DFT results

* freestanding corundum-type Al₂O₃ (α phase, R-3c) nanosheet with (11-20) faces and a thickness of 6 cation layers, indexed on a 4.8 × 4.8 × 13.0 Å cell, with 2 × (O replaced by 2 F) on each face per 36 Å² cell: r²SCAN+rVV10 (remark: not checked against measurements) surface excess stress parallel to the cell edge of length 5.12 Å (positive values indicate tension) -1.32 N/m, surface stress ⊥ 5.12 Å cell edge (+ tensile, − compressive) 1.20 N/m, absolute in-plane shear surface stress parallel to the 5.12 Å cell edge 0.95 N/m